Simulation summary

MgAl2SiN4 [Pnma] by r2SCAN -> electronic permittivity by r2SCAN 4.12
Zn2Ga2O5 [Cm, no. 8] by r2SCAN -> electronic permittivity by r2SCAN 3.41